Calculations on the perovskite modification of SrZrO3 ((111) film at 0% biaxial strain, space group Pnma, pseudocubic axes a ≤ b ≤ c, single domain at 0 K and fixed strain) with LDA (remark: not checked against measurements) yield a permittivity between fields of ±1 MV/cm (normal to the film) of 33.4, a polarization induced by 1 MV/cm (normal to the film) of 2.86 μC/cm² and an energy density stored at 1 MV/cm (normal to the film) of 1.44 J/cm³.
With r²SCAN+rVV10, we obtain for tetragonal (P4mm) BaTiO3(001) sandwiched between short-circuited V(001) electrodes (16 cation planes thick, ending in TiO2 below and BaO above, bcc V strained to fit the film, abrupt single-domain model, polarized away from the top interface, reached by spontaneous reversal from the opposite polarity, at the interface that the polarization points toward) (remark: not checked against measurements; the electrode is strained by up to 5.9%) an areal density of contacts from the film's O to the electrode's V of 12.7 per nm², a shortest length of contacts from the film's O to the electrode's V of 1.93 Å, a mean length of contacts from the film's O to the electrode's V of 1.93 Å, an areal density of contacts from the film's Ti to the electrode's V of 31.8 per nm², a shortest length of contacts from the film's Ti to the electrode's V of 2.76 Å and a mean length of contacts from the film's Ti to the electrode's V of 2.89 Å.
Calculations on a homonuclear pair of neutral zirconium atoms in isolation (lowest state found, impact parameter b = 0, vs. Ecm) with scalar-relativistic LDA (remark: not checked against measurements) yield a distance of closest approach (at 1000 eV) of 0.650 Å and a distance of closest approach (at 3000 eV) of 0.4654 Å.
Calculations on Hf0.5Zr0.5O2 with the monoclinic P21/c structure, Sc acceptors on 6.25% of the cation sublattice, O-site vacancies (1.56%) providing charge compensation (epitaxial constraint: polar phase (001), biaxial strain +3%, orientation of lowest energy for this phase, 1 SQS, Hf15Zr15Sc2O63) with PBEsol (remark: not checked against measurements) yield a shortest edge of the pseudocubic cell of 5.091 Å, a middle edge of the pseudocubic cell of 5.185 Å and a longest edge of the pseudocubic cell of 5.390 Å.
With r²SCAN+rVV10, we obtain for orthorhombic Pca2_1 Hf0.5Zr0.5O2 with La and Si on 6.25% and 3.12% of the cation sites and compensating V_O on 1.56% of the O sites (fully relaxed, one Zr15Hf14La2SiO63 special quasirandom structure (SQS), single-domain, x_1 along the long axis and x_3 along P, with P referenced to fluorite) (remark: not checked against measurements) an elastic constant C11 of 335 GPa, an elastic constant C22 of 352 GPa, an elastic constant C33 of 347 GPa, an elastic constant C23 of 127 GPa, an elastic constant C13 of 116 GPa and an elastic constant C12 of 132 GPa.
Calculations on a C atom (bonded to 3 H and N; one of 2 alike) of intact adsorbed 1,3-dimethylimidazol-2-ylidene on bare TiN(100) (coverage 0.86 per nm²) with r²SCAN+rVV10 yield a bond length C-H of 1.09 Å, a bond length C-N of 1.45 Å and a height above the adsorbate-free surface's top heavy atom of 2.8 Å.
With transition-state theory on HSE06-D3(BJ)//r²SCAN+rVV10, we obtain for the reaction Si-H* + SiHCl3 → Si-Cl* + SiH2Cl2 on Si(100) (2×1) reconstructed surface with every dimer atom capped by one H (1.18 nm² surface unit cell, gas-phase pressure of 10 Pa) (remark: r2SCAN+rVV10 missed its lab check on sticking probabilities) a log10 of the net rate per site in s⁻¹, ignoring competing reactions (150 °C) of -13.5, a log10 of the net rate per site in s⁻¹, ignoring competing reactions (250 °C) of -10.8, a log10 of the net rate per site in s⁻¹, ignoring competing reactions (350 °C) of -9.0 and a log10 of the net rate per site in s⁻¹, ignoring competing reactions (450 °C) of -7.6.
Calculations on Hf-site W (W_Hf) in m-HfO2 (charge -2, spin 1, about C1 symmetry, nucleus: O with 3 Hf at 2.06 to 2.13 Å, 2.8 Å from the atom with the most spin) with HSE06 (remark: this charge is never the stable one) yield an isotropic ¹⁷O hyperfine coupling a of -12.4 MHz, an axial ¹⁷O hyperfine coupling b (A∥ = a + 2b) of -1.24 MHz, a quadrupole coupling eQVzz/h of ¹⁷O of 0.97 MHz, a field-gradient asymmetry η of 0.59, a net spin on the atom (in its Voronoi cell) of 0.034 electrons and a net s spin on the atom (in its PAW sphere) of 0.003 electrons.
Calculations on the reaction Ru(dmbd)(CO)3 → Ru(dmbd)(CO)3* (between the inhibitors; Ru(dmbd)(CO)3 = tricarbonyl(2,3-dimethylbutadiene)ruthenium) at a full inhibitor layer of ethanol (bound by EtOH → C2H5O* + ½ H2; 5.7 per nm²), less one molecule per cell, on bare Ru(0001) (1.57 nm² cell) with rev-vdW-DF2//r²SCAN+rVV10 (remark: not checked against measurements; other bonds change too; the inhibitors move aside, over an unknown barrier) yield a reaction energy (from the separated reactants to the adsorbed products) of -1.47 eV.
With optB88-vdW//r²SCAN+rVV10, we obtain for the reaction O-H* + HfCp(NMe2)3 → O-Hf(C5H5)(NMe2)2* + HNMe2 (HfCp(NMe2)3 = (cyclopentadienyl)tris(dimethylamido)hafnium) at a full inhibitor layer of butyltrihydroxysilane (bound by Si(nBu)(OH)3 + H* → SiC4H11O2* + H2O; 2.8 per nm²) on amorphous SiO2 with 4.1 OH per nm² (1.45 nm² cell) (remark: not checked against measurements; an unconfirmed saddle; one patch of a glass that a learned potential made; the slab has a lower form) a transition-state energy (relative to the separated reactants) of -0.10 eV, an activation barrier (from the adsorbed state) of 1.22 eV and a shift of the transition-state energy by the inhibitor (inhibited less uninhibited surface, each at its best site) of 1.80 eV.
Calculations on an O atom (neighbours Ga at 1.87 Å (which has 4 O), Ga at 1.98 Å (5 O), Zn at 2.05 Å (5 O)) in a-InGaZnO (In:Ga:Zn = 2:1:2) (undefected host, quenched structure no. 2, broadening width 1 eV, energies corrected to reproduce the experimental peak in ZnO) with LAK with a full core hole on r²SCAN geometries (remark: such values missed their lab check; a learned potential made the glass) yield an onset of the O K-edge absorption (where the cross-section reaches 0.25 Mb) of 532.26 eV, a centroid of the O K-edge absorption (over 528 to 548 eV) of 538.43 eV, a peak energy of the O K-edge absorption (1st of 2 peaks) of 534.4 eV and a peak energy of the O K-edge absorption (2nd of 2 peaks) of 542.5 eV.
With r²SCAN, we obtain for cubic Ir (Fm-3m, cubic) (uniaxial tension along [100] superimposed on a constant hydrostatic pressure of 8 GPa, other stress components relaxed, stress and strain relative to the hydrostatic state) (remark: past the first instability in r2SCAN) a stiffness of the softest long-wavelength acoustic wave (at 12.5% tensile strain) of 102.4 GPa and a stiffness of the softest long-wavelength acoustic wave (at 20% tensile strain) of 13.3 GPa.